Simulation summary

Formula & Symmetry & System & Theory & Result \\
\hline
Li2CaSiO4 & I-42m & - & PBEsol, with HSE06's band energies & acoustic-phonon resistivity share ρ$_{ac}$/ρ for electrons (nearest 5%) 15 %; electron momentum scattering time 15 fs; electron mobility μ$_{e}$ along the most favorable axis, from full electron–phonon matrix elements 54 cm²/Vs; thermopower magnitude at an electron density of 10¹⁸ cm⁻³ from the same model 360 μV/K; electron density-of-states effective mass (HSE06) 0.50 m_0; electron mobility perpendicular to the c axis in a tetragonal, trigonal or hexagonal crystal 54 cm²/Vs \\
defect chalcopyrite cadmium selenogallate & - & - & PBEsol, with HSE06's band energies & acoustic-phonon resistivity share ρ$_{ac}$/ρ for electrons (nearest 5%) 0.00 %; electron momentum scattering time 51 fs; electron mobility μ$_{e}$ along the most favorable axis, from full electron–phonon matrix elements 530 cm²/Vs; thermopower magnitude at an electron density of 10¹⁸ cm⁻³ from the same model 250 μV/K; electron density-of-states effective mass (HSE06) 0.17 m_0; electron mobility perpendicular to the c axis in a tetragonal, trigonal or hexagonal crystal 530 cm²/Vs \\
CaP (calcium monophosphide) & P$\bar{6}$2m & - & PBEsol, with HSE06's band energies & acoustic-phonon resistivity share ρ$_{ac}$/ρ for electrons (nearest 5%) 10 %; electron momentum scattering time 17 fs; electron mobility μ$_{e}$ along the most favorable axis, from full electron–phonon matrix elements 240 cm²/Vs; thermopower magnitude at an electron density of 10¹⁸ cm⁻³ from the same model 390 μV/K; electron density-of-states effective mass (HSE06) 0.70 m_0; ρ$_{acoustic}$/ρ$_{total}$ for holes, to the nearest 5% 0.00 % \\
AgAlTe2 & I-42d & carriers: electrons & PBEsol, with HSE06's band energies & acoustic-phonon resistivity share ρ$_{ac}$/ρ for electrons (nearest 5%) 5 %; electron density-of-states effective mass (HSE06) 0.14 m_0 \\
cubic aluminium arsenide & - & - & PBEsol, with HSE06's band energies & acoustic-phonon resistivity share ρ$_{ac}$/ρ for electrons (nearest 5%) 15 %; electron momentum scattering time 93 fs; electron mobility μ$_{e}$ along the most favorable axis, from full electron–phonon matrix elements 500 cm²/Vs; thermopower magnitude at an electron density of 10¹⁸ cm⁻³ from the same model 390 μV/K; electron density-of-states effective mass (HSE06) 0.74 m_0; ρ$_{acoustic}$/ρ$_{total}$ for holes, to the nearest 5% 25 % \\
ErAl3(BO3)4 & R32 & - & PBEsol, with HSE06's band energies & acoustic-phonon resistivity share ρ$_{ac}$/ρ for electrons (nearest 5%) 10 %; electron momentum scattering time 5 fs; electron mobility μ$_{e}$ along the most favorable axis, from full electron–phonon matrix elements 6 cm²/Vs; thermopower magnitude at an electron density of 10¹⁸ cm⁻³ from the same model 620 μV/K; electron density-of-states effective mass (HSE06) 3.99 m_0; ρ$_{acoustic}$/ρ$_{total}$ for holes, to the nearest 5% 5 % \\
Nd2O2(O2) & C2/m & - & PBEsol, with HSE06's band energies & acoustic-phonon resistivity share ρ$_{ac}$/ρ for electrons (nearest 5%) 5 %; electron momentum scattering time 13 fs; electron mobility μ$_{e}$ along the most favorable axis, from full electron–phonon matrix elements 35 cm²/Vs; thermopower magnitude at an electron density of 10¹⁸ cm⁻³ from the same model 480 μV/K; electron density-of-states effective mass (HSE06) 1.45 m_0; product of the electron mobility and the 3/2 power of the relative DOS effective mass 48 cm²/Vs \\
NdInO3 & Pnma & - & PBEsol, with HSE06's band energies & acoustic-phonon resistivity share ρ$_{ac}$/ρ for electrons (nearest 5%) 0.00 %; electron momentum scattering time 20 fs; electron mobility μ$_{e}$ along the most favorable axis, from full electron–phonon matrix elements 100 cm²/Vs; thermopower magnitude at an electron density of 10¹⁸ cm⁻³ from the same model 320 μV/K; electron density-of-states effective mass (HSE06) 0.39 m_0; product of the electron mobility and the 3/2 power of the relative DOS effective mass 22 cm²/Vs \\
c-elemental silicon & - & - & PBEsol, with HSE06's band energies & acoustic-phonon resistivity share ρ$_{ac}$/ρ for electrons (nearest 5%) 65 %; electron momentum scattering time 240 fs; electron mobility μ$_{e}$ along the most favorable axis, from full electron–phonon matrix elements 1500 cm²/Vs; thermopower magnitude at an electron density of 10¹⁸ cm⁻³ from the same model 430 μV/K; electron density-of-states effective mass (HSE06) 1.07 m_0; product of the electron mobility and the 3/2 power of the relative DOS effective mass 1700 cm²/Vs \\
WLi$_{2}$S$_{4}$ & I$\bar{4}$2m & - & PBEsol, with HSE06's band energies & acoustic-phonon resistivity share ρ$_{ac}$/ρ for electrons (nearest 5%) 35 %; electron momentum scattering time 27 fs; electron mobility μ$_{e}$ along the most favorable axis, from full electron–phonon matrix elements 67 cm²/Vs; thermopower magnitude at an electron density of 10¹⁸ cm⁻³ from the same model 420 μV/K; electron density-of-states effective mass (HSE06) 0.80 m_0; μ$_{e}$ ⊥ c 54 cm²/Vs \\
1T-SnSe2 & P-3m1 & - & PBEsol, with HSE06's band energies & acoustic-phonon resistivity share ρ$_{ac}$/ρ for electrons (nearest 5%) 10 %; electron momentum scattering time 18 fs; electron mobility μ$_{e}$ along the most favorable axis, from full electron–phonon matrix elements 100 cm²/Vs; thermopower magnitude at an electron density of 10¹⁸ cm⁻³ from the same model 470 μV/K; electron density-of-states effective mass (HSE06) 1.26 m_0; μ$_{e}$ ⊥ c 100 cm²/Vs \\
Zn$_{4}$OS$_{3}$ & P$\bar{4}$3m & - & PBEsol, with HSE06's band energies & acoustic-phonon resistivity share ρ$_{ac}$/ρ for electrons (nearest 5%) 0.00 %; electron momentum scattering time 52 fs; electron mobility μ$_{e}$ along the most favorable axis, from full electron–phonon matrix elements 390 cm²/Vs; thermopower magnitude at an electron density of 10¹⁸ cm⁻³ from the same model 250 μV/K; electron density-of-states effective mass (HSE06) 0.22 m_0; ρ$_{acoustic}$/ρ$_{total}$ for holes, to the nearest 5% 15 % \\
SnInO$_{3}$ & P$\bar{3}$1m & - & PBEsol, with HSE06's band energies & acoustic-phonon resistivity share ρ$_{ac}$/ρ for electrons (nearest 5%) 0.00 %; electron momentum scattering time 30 fs; electron mobility μ$_{e}$ along the most favorable axis, from full electron–phonon matrix elements 210 cm²/Vs; thermopower magnitude at an electron density of 10¹⁸ cm⁻³ from the same model 270 μV/K; electron density-of-states effective mass (HSE06) 0.25 m_0; electron mobility perpendicular to the c axis in a tetragonal, trigonal or hexagonal crystal 210 cm²/Vs \\
Ag$_{2}$GeS$_{3}$ & Cc & - & PBEsol, with HSE06's band energies & acoustic-phonon resistivity share ρ$_{ac}$/ρ for electrons (nearest 5%) 5 %; electron momentum scattering time 37 fs; electron mobility μ$_{e}$ along the most favorable axis, from full electron–phonon matrix elements 270 cm²/Vs; thermopower magnitude at an electron density of 10¹⁸ cm⁻³ from the same model 300 μV/K; electron density-of-states effective mass (HSE06) 0.26 m_0; product of the electron mobility and the 3/2 power of the relative DOS effective mass 32 cm²/Vs \\
InGeO$_{3}$ & P$\bar{3}$1m & - & PBEsol, with HSE06's band energies & acoustic-phonon resistivity share ρ$_{ac}$/ρ for electrons (nearest 5%) 5 %; electron momentum scattering time 38 fs; electron mobility μ$_{e}$ along the most favorable axis, from full electron–phonon matrix elements 280 cm²/Vs; thermopower magnitude at an electron density of 10¹⁸ cm⁻³ from the same model 280 μV/K; electron density-of-states effective mass (HSE06) 0.27 m_0; electron mobility perpendicular to the c axis in a tetragonal, trigonal or hexagonal crystal 240 cm²/Vs \\
AlInAg$_{2}$Se$_{4}$ & I$\bar{4}$ & - & PBEsol, with HSE06's band energies & acoustic-phonon resistivity share ρ$_{ac}$/ρ for electrons (nearest 5%) 5 %; electron momentum scattering time 72 fs; electron mobility μ$_{e}$ along the most favorable axis, from full electron–phonon matrix elements 850 cm²/Vs; thermopower magnitude at an electron density of 10¹⁸ cm⁻³ from the same model 230 μV/K; electron density-of-states effective mass (HSE06) 0.14 m_0; electron mobility perpendicular to the c axis in a tetragonal, trigonal or hexagonal crystal 820 cm²/Vs \\